* KMgHF2 in P4/mmm: r²SCAN+rVV10 density 2.73 g/cm³, energy above competing phases 17 meV/atom, cohesive energy 3.90 eV/atom
* NaCl-type AgI: r2SCAN meta-GGA electronic permittivity 6.61; vs experiment: AgI (phase not stated): electronic permittivity = 4.9 (optical dielectric constant)